DFT results

[harmonic transition-state theory on rev-vdW-DF2] the reaction CH3C(CH)OH* → CH3C(CH)O* + H* on Al/Co-terminated CoAl(110) (remark: this method missed its lab check on barriers): log10 of the forward rate constant in s⁻¹ (200 °C) = 10.3, log10 of the forward rate constant in s⁻¹ (300 °C) = 10.8, log10 of the forward rate constant in s⁻¹ (400 °C) = 11.1, log10 of the backward rate constant in s⁻¹ (300 °C, per site at unit coverages) = 2.8
[r²SCAN-D4//ωB97X-D3(BJ)] the gas-phase dissociative electron attachment e⁻ + ZrF4(SMe2) → ZrF3(SMe2) + F⁻ (remark: not checked against measurements): thermochemical threshold energy at 0 K = 3.41 eV
[ωB97M-V//PBE0-D3(BJ)] the gas-phase reaction Ti(hmds)(OMe)3 → Ti(OMe)3 + hmds, hmds: bis(trimethylsilyl)amido (remark: not checked against measurements; unsure, as CCSD(T) disagrees): bond dissociation enthalpy at 298 K = 362.4 kJ/mol, Gibbs energy of reaction at 298 K and 1 bar = 286 kJ/mol, Gibbs energy of reaction at 500 K and 1 bar = 233 kJ/mol, Gibbs energy of reaction at 700 K and 1 bar = 180 kJ/mol
[transition-state theory on HSE06-D3(BJ)//r²SCAN+rVV10] amorphous Si3N4 with surface densities of 4.3 NH2 and 4.3 NH per nm², reaction N-H* + Ru(tmm)(CO)3 → N-Ru(CO)3(tmm·H)* (Ru(tmm)(CO)3 = tricarbonyl(trimethylenemethane)ruthenium) at a full inhibitor layer of benzotriazole (bound by benzotriazole + NH2* → C6H4N3* + NH3; 3.4 per nm²), 1.16 nm² slab cell, gas phase at 10 Pa (remark: not checked against measurements; a higher saddle may lie on the way; from a constrained structure, not a true saddle; its edge-sharing tetrahedra may be unusually reactive; one patch of a glass that a learned potential made; the slab has a lower form; the true top may be higher; with estimated vibrations): Arrhenius activation energy of the reaction from the adsorbed state (250 °C) = 3.15 eV, log10 of the rate constant of the reaction from the adsorbed state in s⁻¹ (250 °C) = -17.1, log10 of the reverse rate constant in s⁻¹ (250 °C) = 6.9, log10 of the forward rate per site in s⁻¹, ignoring the reverse reaction (250 °C) = -25.6
[r²SCAN+rVV10] near-interface Si dangling bond with two O and one Si back-bonds at SiO2 on Si(001) (model 2), 0.9 Å into the amorphous SiO2 from interface 1, total charge 0, reaction: Si-H + H2O → Si-OH + H2 (remark: one path at one site in one model; the products have a lower arrangement; not checked against measurements): energy of the final state relative to the neutral passivated site alone and H2O in the gas = -0.41 eV
[HSE] disilicon dinitride oxide (space group Cmc2_1, #36), Fe-on-Si substitution (Fe_Si), charge +1, spin 3/2, about C1 symmetry, nucleus: N with 2 Si at 1.76 to 1.77 Å and 1 Fe at 1.79 Å, 1.79 Å from the atom with the most spin (remark: the ground state is unsure): net p spin on the atom (in its PAW sphere) = -0.149 electrons
[RPBE//rev-vdW-DF2] the reaction CH2C* + O* → CHC* + OH* on Mo(111): activation barrier from the separately adsorbed reactants = 0.92 eV
[r²SCAN+rVV10 on rescaled r²SCAN geometries] iridium monosilicide (space group Pnma, #62), O bound to the Ir vacancy, O coordination: 2 Si + 1 Ir, incl. E_f of the Ir vacancy, μ_O from O2(g), μ_Ir from elemental Ir (remark: not checked against measurements): solution energy (without zero-point energy) = -0.45 eV, solution energy (with zero-point energy from r2SCAN) = -0.41 eV
[r²SCAN] monoclinic HfO2 (space group P21/c), interstitial N, in its lowest form at each charge (remark: the supercell may bias an open shell's anisotropy; not checked against measurements): lowest principal value of the elastic dipole (positive if it expands the crystal) (charge +2, Fermi level at the valence band top) = 3.0 eV, middle principal value of the elastic dipole (positive if it expands the crystal) (charge +2, Fermi level at the valence band top) = 6.9 eV, highest principal value of the elastic dipole (positive if it expands the crystal) (charge +2, Fermi level at the valence band top) = 11.8 eV
[HSE06-D3//r²SCAN+rVV10] CoCp(CO)2 adsorbed on Si(100)-(2×1), with one NH2 and one H on each dimer, and every NH2 on the same side of the row, not dissociated, surface concentration 0.85E14 cm-2 (remark: not checked against measurements): adsorption energy (negative if bound) = -0.62 eV
[PBEsol ΔSCF on r²SCAN geometries] TiN(001)/m-HfO2(010)/TiN(001) (+3.7 O/nm²), O atom (bonded to 1 Ti at 1.94 Å and 2 Hf at 2.02 to 2.29 Å; 5.2 Å from the defect's centre; 2.0 Å into the monoclinic HfO2(010) from the electrode's outer plane) at an O vacancy (4.3 Å into the monoclinic HfO2(010) from the electrode's outer plane) in a stack (remark: atoms' shifts narrowly missed their lab check; one small model of the interface; includes a wider rearrangement of the stack): core-level O 1s binding-energy shift (relative to the same atom without the defect) = 0.40 eV, initial-state part of the O 1s shift (relative to the same atom without the defect) = 0.25 eV, final-state (screening) part of the O 1s shift (relative to the same atom without the defect) = 0.15 eV
[HSE06 on r²SCAN geometries] amorphous InGaZnO4 quenched at 3 K/ps, O atom (bonded to 1 In and 3 Zn at 1.96 to 2.18 Å), pristine, quenched model 2 (remark: such values missed their lab check; a learned potential made the glass): quadrupole coupling C_Q of ¹⁷O = -2.62 MHz